Q: What does hybrid DFT (HSE06) give for S substituting for N (site 2 of 2) in Ga7N2P2As3 (P1) (1 in 4)?
A: The calculated width of the largest electronic gap close to EF is 0.963 eV and the calculated energy gap between occupied and unoccupied states is 0.000 eV.

Task: estimate the r2SCAN+rVV10 result for niobium substituting for zirconium (8-fold site) in Zr5MnSb3 (P63/mcm) (1/20 substitution).
Answer: substitutional energy 0.86 eV

Q: What does DFT-PBEsol give for Mn2Fe5Co (I4mm)?
A: The aggregate shear-wave velocity VS is 3.549 km/s and the θD from elastic constants is 534.4 K.

Q: What does hybrid DFT (HSE06) give for RbEuS2 (R-3m) (remark: doubtful)?
A: The calculated VBM–CBM gap is 1.14 eV.

Task: estimate the vdW-DF result for silicon substituting for carbon (site 1 of 2) in SrZnC2N4 (P21/m) (1/8 substitution) (remark: doubtful: it includes the strain energy of another functional's geometry).
Answer: substitutional energy 1.49 eV

Task: estimate the hybrid DFT (HSE06) result for YPt2Pd3(0001) (R-3m) (21.1 Å thick film) (remark: doubtful: it includes the strain energy of another functional's geometry).
Answer: surface energy per unit area 1.46 J/m^2

Task: estimate the hybrid DFT (HSE06) result for Cu2CdIn2Se5(0 1 0) (Cm) (8.3 Å thick film).
Answer: calculated VBM–CBM gap 1.42 eV

Task: estimate the DFT (r2SCAN) result for Hg6TeSSe4 (Cm).
Answer: formation enthalpy -0.21 eV per atom

Task: estimate the DFT (r2SCAN) result for zinc substituting for silver in Cs4AgI3 (Cmmm) (1/4 substitution) (remark: doubtful: two programs disagree under PBEsol).
Answer: max. atomic spin moment ms 0.359 Bohr magnetons

Q: What does r2SCAN+SOC give for Y2ScN3(11-20) (P-3m1) (8.4 Å thick film) (remark: doubtful: it includes the strain energy of another functional's geometry)?
A: The surface energy per unit area is 2.53 J/m^2.

Q: What does DFT (r2SCAN) give for Nb4InC2P(11-20) (P-6m2) (4.8 Å thick film)?
A: The calculated VBM–CBM gap is 0.00 eV.

Task: estimate the r2SCAN+D3(BJ)-ATM result for vanadium substituting for tin in Au5Sn (R32) (1/4 substitution) (remark: doubtful).
Answer: substitutional energy 0.14 eV